Computed values

monoclinic ZnAlSiN₃ in P2₁ | vdW-DF-cx | effective mass of electrons: 0.34 m0
tetragonal ordered Sr₀.₈Ba₀.₂O in I4/mmm | r²SCAN (remark: doubtful) | effective mass of electrons: 0.53 m0
Rb2SBr4 in I4/mmm | HSE06 | effective mass of electrons: 0.70 m0
trigonal LaPtSbO₆ in P312 | r²SCAN (remark: doubtful) | effective mass of electrons: 2.83 m0
monoclinic Pb₃S₂Br₂ in C2/m | r²SCAN | effective mass of electrons: 0.34 m0
BaVBiO6 in P312 | MS1 | effective mass of electrons: 0.53 m0
monoclinic Ca₂P₂O₇ in C2/m | r²SCAN | effective mass of electrons: 0.53 m0
InAl5GaP4Sb3 in Cm | PBEsol | effective mass of electrons: 0.33 m0
trigonal KIrTe₂ in P3̄m1 | PBEsol+SOC | effective mass of electrons: 0.28 m0
tetragonal Cs₂TeCl₄I₂ in I4/m | r2SCAN-L | effective mass of electrons: 0.42 m0
trigonal TiSn₃C₄ in P3m1 | PBEsol (remark: doubtful) | effective mass of electrons: 0.71 m0
cubic NaCaBi in F4̄3m | MS2 | effective mass of electrons: 0.12 m0
SnPbCdO2Cl2 in Cm | BEEF-vdW | effective mass of electrons: 0.58 m0
cubic Li₉NTe₃ in Pm3̄m | TASK | effective mass of electrons: 0.32 m0
rhombohedral PbLa₂SnO₆ in R3 | r²SCAN | effective mass of electrons: 1.48 m0
rhombohedral Sr₃LaY₃O₉ in R3 | r2SCAN+D3(BJ)-ATM | effective mass of electrons: 0.45 m0
monoclinic Sr₂YNbO₆ in C2/m | vdW-DF-cx (remark: doubtful) | effective mass of electrons: 0.77 m0
NaPtO6I in P312 | WC | effective mass of electrons: 1.14 m0
monoclinic LiCu₂VS₃Se in Cm | HLE16 | effective mass of electrons: 3.36 m0
tetragonal BaMgBiF in P4/nmm | r2SCAN+D3(BJ) | effective mass of electrons: 0.34 m0
monoclinic Cs₅F₄Br in C2/m | PBEsol | effective mass of electrons: 0.43 m0
orthorhombic ordered KMg₀.₅Zn₀.₅AuSe₂ in C222 | r²SCAN | effective mass of electrons: 0.43 m0
tetragonal RbTl₂NbSe₄ in I4̄2m | PBEsol | effective mass of electrons: 0.94 m0
cubic Rb₃SeO₄H in P4̄3m | SG4 | effective mass of electrons: 1.32 m0